Simulation summary

BEEF-vdW predicts that Cl1 Cs1 K1 O2 in Cm, No. 8 has an average volume per atom of 29.5 Å3/atom. r²SCAN gives Cu2 In1 O2 Sc1 Te2 in P4mm, No. 99 (pressurized to 15 GPa) an average volume per atom of 15.3 Å3/atom. vdW-DF predicts that Au2 Ba1 Mg1 Zn1 in F222, No. 22 has an average volume per atom of 26.0 Å3/atom. HSE12s gives NbMoGe2 in P3m1 a calculated E_g of 0.00 eV.